With LDA, we obtain for wz-AlN:Mg,Zr with 8.33% Mg and 8.33% Zr as percentages of all cation sites (stress-free, single Al40Mg4Zr4N48 special quasirandom structure, collective polarization reversal through the hexagonal-BN-like intermediate) (remark: the same calculation in r2SCAN+rVV10 missed its lab check; real films switch at far lower fields) an ideal coercive field from the steepest point of the switching energy profile, forward of 18.3 MV/cm and an ideal coercive field from the steepest point of the switching energy profile, backward of 17.4 MV/cm.
Calculations on the reaction cyclo[CH2CHCHCHCHCH]* → C6H6* + H* on Si-terminated tetragonal MoSi2(112) with rev-vdW-DF2 yield a dTS(C-H), breaking bond of 1.55 Å, a TS imaginary mode frequency with a frozen slab (absolute value) of 722 cm^-1, a net adsorbate charge at the transition state from Bader analysis of -0.53 e and a ZPE(TS) − ZPE(reactant state) of -0.16 eV.
Calculations on a Zn atom (bonded to 4 O at 1.89 to 2.06 Å) in amorphous In-Zn oxide (In:Zn = 1:3) (defect-free, quenched sample 1) with HSE06 on r2SCAN geometries (remark: such values missed their lab check; a learned potential made the glass) yield a nuclear quadrupole coupling constant C_Q of ⁶⁷Zn of 34.6 MHz.
With r2SCAN-D4//ωB97X-D3(BJ), we obtain for gaseous ZrCl2(NH2) (name: amidodichlorozirconium) (remark: not checked against measurements) a vertical ionisation energy (VIE) of 7.24 eV, an adiabatic ionization potential of 7.09 eV, an electron affinity (vertical) of 0.56 eV, an electron affinity E(optimized neutral) − E(optimized anion) of 0.80 eV and a VDE (anion) of 1.03 eV.
Calculations on the gas-phase reaction Ru(CO)3(tBu-dad) → Ru(CO)2(tBu-dad) + CO (tBu-dad: 1,4-di-tert-butyl-1,4-diazabutadiene) with PBE0-D3(BJ) yield a reactant Ru-C distance to the leaving group of 1.887 Å, a Wiberg-Mayer bond order to the leaving group (total) of 0.95, a relaxed force constant of the bond that breaks of 298 N/m, a q_Bader(LG), reactant (LG = leaving group) of -0.21 e and a bond snapping energy (electronic, unrelaxed fragments) of 244 kJ mol⁻¹.
Calculations on the aqueous conversion of [Ni(HO2)2(H2O)4] (octahedral, triplet, ligand bound by 2 O, protonated at O ×2) to [Ni(HO2)2(H2O)3] (square pyramidal, triplet, ligand bound by 2 O, protonated at O ×2) (balanced by liquid water; ligand, in any protonation state: peroxide) with LC-ωPBE-D3(BJ)/SMD//B3LYP-D4 with no outer waters (remark: not checked against measurements) yield a ΔG⦵ at 25 °C of 3.1 kJ mol⁻¹.
With HSE06 on r2SCAN+rVV10 geometries, we obtain for the 180° domain wall on the (31-40) plane in wurtzite ZnO (IDB*, kink density 1 per 3.5 cells, wall displacement via kink migration, εxx = εyy = -3% with z along the polar axis) (remark: not checked against measurements; small changes of the gap are unreliable) a calculated bandgap energy (of a single domain, on the supercell's k-mesh) of 2.5 eV, a calculated bandgap energy (with the walls, on the supercell's k-mesh) of 2.5 eV, a valence band maximum relative to that of a single domain of 0.04 eV and an Ec − Ec(single domain) of 0.05 eV.
With HSE06, we obtain for a C dangling bond back-bonded to three Si atoms near the Al2O3/4H-SiC(0001) interface (1.1 Å into the 4H-SiC from its (000-1) carbon-face interface with Al2O3 (interface 2)) (remark: one site in one model; one charge is only metastable; this method failed its lab check) an ε(+1/0) − E_VBM, 4H-SiC of -0.11 eV.
With r2SCAN, we obtain for the Σ11 (332)[1-10] symmetric tilt grain boundary in rock-salt TiN a radius of the largest interstitial hole, to the nearest nucleus of 2.11 Å.
Calculations on a Zn atom (bonded to 4 O; to 3 O without the defect; 2.55 Å from the defect) at interstitial H (charge -1; as a hydroxyl; nearest metals Ga at 2.4 Å, Zn at 2.6 Å, In at 2.8 Å, Zn at 3.3 Å and Zn at 3.4 Å) in reduced-density amorphous InGaZnO4 (ρ = 4.75 g cm⁻³) with HSE06 on r2SCAN geometries (remark: such values missed their lab check; a learned potential made the glass; metals trap two of the electrons, and in HSE06 such forms are almost never as stable as charge +1; includes a lasting rearrangement of the glass) yield a nuclear quadrupole coupling constant C_Q of ⁶⁷Zn of -41.5 MHz.
With r2SCAN+rVV10, we obtain for CH on Se's site in free-standing monolayer InSe (remark: not checked against measurements) a formation energy when neutral (from graphite, H2 gas and solid Se) of 3.64 eV.
With r2SCAN (VASP), we obtain for As_Si at the (111) intrinsic stacking fault in silicon carbide (#216) (defect charge of +1) (remark: not checked against measurements; uncertain by about 0.01 eV from the potential step across the fault) a dopant segregation energy at the site closest to the fault plane, taken from the side of the polar fault with the lower dopant energy, negative values meaning segregation is favored of 0.139 eV and a dopant segregation energy at the most favorable site near the fault, taken from the side of the polar fault with the lower dopant energy, negative values meaning segregation is favored of 0.032 eV.
Calculations on calcium fluoride (#225) (fluorite phase, (001)[100] shear deformation with the remaining strain components free to relax) with r2SCAN (remark: not checked against measurements; approximate; only a few wavevectors were tested) yield a σ_true at first loss of stability (by phonon softening) of 7.27 GPa and an engineering shear strain at which the crystal first becomes unstable of 21.0 %.
Calculations on the reactant complex of the gas-phase reaction Hf(N(CH3)2)3Cp + cyclo[OSiH2OSiH2] → Hf(OSiH2OSiH2N(CH3)2)(N(CH3)2)2Cp (singlet; second reactant: a molecular model of a siloxane ring of two Si; surface modeled: silica) with PBE0-D3(BJ)//ωB97X-D3(BJ) (remark: not checked against measurements) yield an enthalpy change from the free reactants at 298 K of -73.0 kJ mol⁻¹.
With transition-state theory on HSE06-D3(BJ)//r2SCAN+rVV10, we obtain for the reaction SnCl4(g) + H* → SnCl3* + HCl(g) (exchange with a surface group; the two bonds swap partners) at a surface Ge atom next to Si on H-covered Si(001)-2×1 (2.36 nm² cell) (remark: not checked against measurements; a lower path may exist) a log10 of the rate in s⁻¹ per unoccupied site for gas-phase reactant at 1 Torr crossing the barrier at 400 °C of -3.5, a log10 of the rate in s⁻¹ per unoccupied site for gas-phase reactant at 1 Torr crossing the barrier at 600 °C of -2.1, a log10 of the rate in s⁻¹ per unoccupied site for gas-phase reactant at 1 Torr crossing the barrier at 800 °C of -1.2, a log10 of the rate in s⁻¹ per unoccupied site for gas-phase reactant at 1 Torr crossing the barrier at 1000 °C of -0.6, a log10[k(400 °C)/s⁻¹], starting from the adsorbed state of 4.0 and a log10[k(600 °C)/s⁻¹], starting from the adsorbed state of 6.1.
Calculations on interstitial O at the metastable form of the Σ5 (310)[001] symmetric tilt grain boundary in θ-CuAl2 (one solute atom per 0.91 nm²) with RPBE (remark: not checked against measurements; a lower structure may exist) yield a change in ideal work of separation per segregant atom, Rice-Wang thermodynamic model, segregant at its most favourable site on either fracture surface (negative if embrittling) of -0.16 eV.
Calculations on gaseous TiF3⁻ (singlet, anion of: titanium trifluoride) with ωB97X-D3(BJ) yield a Ti Hirshfeld charge of 0.09 e and a q_Hirshfeld per F atom of -0.37 e.
With r2SCAN on r2SCAN+rVV10 geometries, we obtain for a surface Co atom (bonded to H and 9 Co; level with the adsorbate-free surface's top heavy atom; one of 2 alike) beside reacted PhSH (split into C6H5S (on Co) and H (on Co)) on bare Co(0001) slab (adsorbed at an areal density of 1.19/nm²) (remark: other products may be lower) a ground-state partial charge on Co from Bader analysis of 0.04 e, a Bader charge on core-ionised Co, counting the hole's positive charge of -0.07 e, a Co atomic spin moment (ground state) of 1.79 μ_B and a site-resolved Co spin moment after core-hole creation of 0.47 μ_B.
Calculations on a reaction intermediate of Ni(PF3)3 + HI → NiHI(PF3)3 (oxidative addition, gas phase) (spin multiplicity 1, containing both the breaking and the forming bonds) with r2SCAN-D4//ωB97X-D3(BJ) (remark: not checked against measurements) yield an enthalpy change from the free reactants at 298 K of -85.0 kJ mol⁻¹.
Calculations on the gas-phase reaction AlBr3(py) → AlBr3 + pyridine (py: pyridine) with a collision-limit estimate on ωB97M-V//PBE0-D3(BJ) (remark: not checked against measurements) yield a log₁₀ of the upper-bound high-pressure-limit rate coefficient in s⁻¹ at 200 °C of 0.0, a log₁₀ of the upper-bound high-pressure-limit rate coefficient in s⁻¹ at 300 °C of 3.3 and a log₁₀ of the upper-bound high-pressure-limit rate coefficient in s⁻¹ at 400 °C of 5.5.
With r2SCAN+rVV10, we obtain for HCl adsorbed on fluorinated α-Al2O3(1-102), with 8.2 terminal F and 8.2 bridging F per nm² (coverage 0.82 per nm², intact) (remark: the surface is metastable, as it has a lower form) a deformation energy of the substrate of 0.04 eV, a molecular deformation energy on adsorption of 0.00 eV, an interaction energy of the strained adsorbate and surface in the distortion/interaction analysis of -0.29 eV, an adsorption energy contribution from nonlocal vdW correlation of -0.12 eV, a ZPE change on adsorption of 0.04 eV and a highest harmonic vibrational frequency of the adsorbate of 2931 cm^-1.
With HSE06, we obtain for the Ge_Ga–V_Ga pair in wurtzite gallium nitride (#186) (charge +1, spin 3/2, about C1 symmetry, nucleus: Ga with 4 N at 1.92 to 1.97 Å, 5.18 Å from the atom with the most spin) (remark: the ground state is unsure) a ⁶⁹Ga nuclear quadrupole coupling eQV_zz/h of -9.57 MHz, a nuclear quadrupole coupling asymmetry η of 0.24, a spin-up minus spin-down electron count in the atom's Voronoi cell of -0.005 electrons, a l = 0 projected spin population in the atom's PAW sphere of -0.006 electrons, an atomic p spin population ρp (PAW sphere) of -0.011 electrons and an atomic d spin population ρd (PAW sphere) of 0.010 electrons.
With optB88-vdW//r2SCAN+rVV10, we obtain for the reaction MoO2Cl2 → MoO2Cl* + Cl* at a full inhibitor layer of (dimethylamino)trimethylsilane (bound by SiMe3(NMe2) → SiC5H14N* + ½ H2; 1.9 per nm²) on bare Ru(0001) (1.57 nm² cell) (remark: not checked against measurements; a lower path may exist; the inhibitors move aside, over an unknown barrier; the top may be a constrained point on the way into the layer) an ETS relative to the separated reactants of -0.69 eV.
With RPBE on r2SCAN geometries, we obtain for slip by 1/3[1-100] on the (0001) plane in zirconium (#194) (3% compressive strain normal to the plane, including the work done against the constant normal stress) (remark: not checked against measurements) an unstable stacking fault energy γ_usf with relaxation only normal to the slip plane of 302 mJ/m² and a generalized stacking fault energy (GSFE) at the end of the slip path, relaxed only normal to the fault plane of 241 mJ/m².